First-principles data

Compound  Symmetry  System  Functional  Remark  Result
hydroxylated α-Al2O3(0001), with 15.3 bridging OH per nm²  -  reaction O-H* + (O)2BCl* → (O)3B* + HCl (later ligand exchange; following O-H* + BCl3 → O-BCl2* + HCl and then O-H* + O-BCl2* → (O)2BCl* + HCl; the grafted B is bonded to two O and one OH of the surface), 1.37 nm² cell  transition-state theory on HSE06-D3(BJ)//r2SCAN+rVV10  r2SCAN+rVV10 missed its lab check on barriers; the products lie above the transition state  log10[k(100 °C)/s⁻¹] 10.3; log10[k(200 °C)/s⁻¹] 10.8; log10[k(300 °C)/s⁻¹] 11.2; log10[k(400 °C)/s⁻¹] 11.4
cubic Y2O3  Ia-3  Ca on Y's site next to Hf on Y's site, charge +1, spin 1/2, on the Y site with 6 O at a mean 2.28 Å and the Y site with 6 O at a mean 2.28 Å, about C1 symmetry, nucleus: Ca with 6 O at 2.34 to 2.51 Å, part of the defect, 2.51 Å from the atom with the most spin  PBEsol on HSE06 geometries  -  CQ(⁴³Ca) -4.51 MHz; Voronoi spin population of the atom -0.001 electrons
gallium zinc oxide (amorphous, 2 Ga per 1 Zn)  -  Ga atom (bonded to 4 O and 1 H; to 5 O without the defect; 1.90 Å from the defect) at an O vacancy holding one H (charge -1; as H on metal; the missing O was bonded to 2 Ga and 2 Zn; nearest metals Ga at 1.6 Å, Ga at 2.1 Å, Zn at 2.4 Å, Zn at 3.3 Å and Zn at 3.4 Å)  LAK on r2SCAN geometries  such values missed their lab check; a learned potential made the glass; metals trap two of the electrons; includes a lasting rearrangement of the glass  NQCC C_Q for Ga-71 -23.1 MHz
second intermediate in the aqueous cleavage of the Si-Si bond of SiH(OH)-SiH2 in the ring SiH(OH)(SiH2)4 (a cluster model of amorphous silicon) by OH⁻  -  3 further explicit waters, etchant at 1 mol/L, associative path; at this point: with the bond broken and a new group on the center  ωB97M-V/SMD//B3LYP-D4  -  q_IAO(central Si) 1.23 e; IAO atomic charge on the departing Si atom -0.32 e
substitutional OH on the Te site in a freestanding 2H-WTe2 monolayer  -  -  r2SCAN+rVV10  the same atoms are lower as another defect; such values missed their lab check  (1+/0) defect level above the top of the valence band 0.50 eV; (1+/0) defect level below the bottom of the conduction band 0.67 eV; absolute (+1/0) transition level (vacuum level = 0) -4.38 eV; (0/1-) defect level above the top of the valence band 1.31 eV; (0/1-) defect level below the bottom of the conduction band -0.14 eV; absolute (0/-1) transition level (vacuum level = 0) -3.57 eV
half-monolayer (2×1) phase of O in triply coordinated sites on Mo(110)  -  Ti atom (bonded to 4 N, and to 2 O of the surface) of intact adsorbed Ti(NMe2)4, coverage = 0.89/nm2  PBEsol ΔSCF on r2SCAN+rVV10 geometries  its lab check passed, but had no case like this; its calibration, in a metal, may not carry over; at best metastable, as a reacted form is lower; less sure for a transition metal in a compound  Ti 2p3/2 core-level binding energy (CLBE, Fermi-level reference, aligned to one measured peak) 455.35 eV
indium gallium oxide (amorphous, 1 In per 1 Ga)  -  Ga atom (bonded to 4 O; to 5 O without the defect; 3.29 Å from the defect) at an O vacancy holding one H (charge -1; as H on metal; the missing O was bonded to 2 In and 1 Ga; nearest metals Ga at 1.5 Å, In at 1.8 Å, In at 2.3 Å, Ga at 3.0 Å and Ga at 3.3 Å)  HSE06 on r2SCAN geometries  such values missed their lab check; a learned potential made the glass; it may ionize in a larger cell; metals trap two of the electrons, and in HSE06 such forms are almost never as stable as charge +1; the sign means little, as η is near 1  NQCC C_Q for Ga-71 -18.7 MHz
α-cristobalite SiO2(101) with a single-silanol density of 4.9 nm⁻²  -  band of the Si-O stretch of OH bonded to Si (mixed with the bend of OH bonded to Si; motion of the slab's own bonds; one mode per cell) at the reacting site before the step Hf-O-H* + Zr(NMe2)4 → Hf-O-Zr(NMe2)3* + HNMe2 (earlier: HfCl4 binds at O-H and loses Cl as HCl, then H2O replaces the grafted group's Cl with OH, releasing HCl (three times)), computational cell 1.6 nm² in area  rev-vdW-DF2  such values missed their lab check in r2SCAN+rVV10  band position (harmonic approximation) 911 1/cm
short-circuited Re(0001)/Hf0.5Zr0.5O2(111)/Re(0001) capacitor with a polar Pca2_1 film  -  ordered alloy, 6 cation layers thick, Re (hcp) strained to the film's in-plane lattice, single-domain state, abrupt interfaces, polarization zero at cubic fluorite  RPBE on r2SCAN+rVV10 geometries  the same calculation in HSE06 missed its lab check  electron injection barrier at the electrode from which the polarization points away 1.47 eV; electron Schottky barrier height with polarization pointing toward the interface 1.61 eV; hole injection barrier at the electrode from which the polarization points away 2.67 eV; Φp (P pointing toward the interface) 2.52 eV
indium gallium oxide (amorphous, 3 In per 1 Ga)  -  nearest metal to an H on metal at an O vacancy holding one H (charge -1; with two electrons trapped on metals)  r2SCAN  such values missed their lab check; a learned potential made the glass; most sites may ionize in a larger cell; some sites aren't minima in HSE06; some sites include a lasting rearrangement of the glass; most sites are probably less stable than at charge +1  absolute ⁷¹Ga C_Q (mean of 7 sites where that metal is Ga) 16.4 MHz; ⁷¹Ga QCC magnitude (C_Q), min. of 7 sites where the metal is Ga 10.7 MHz; maximum magnitude of C_Q(⁷¹Ga) over 7 such Ga sites 22.8 MHz; 1σ scatter in the magnitude of C_Q(⁷¹Ga) over 7 sites occupied by Ga 4.1 MHz
gaseous PdF(hfac)  -  name: fluoro(hexafluoroacetylacetonato)palladium  ωB97X-D3(BJ)  -  energy of zero-point vibrations 1.921 eV
bilayer of α-In2Se3-type Al2Te3 (fourfold side up) on α-In2Se3-type Al2Te3 (fourfold side down) in AbBcA BcAaB stacking  -  stacking notation starts at the bottom, capitals mark anions  optB86b-vdW  not checked against measurements  interlayer shear mode frequency in the rigid-layer approximation 13.6 1/cm; wavenumber of the rigid-layer breathing mode 21.1 1/cm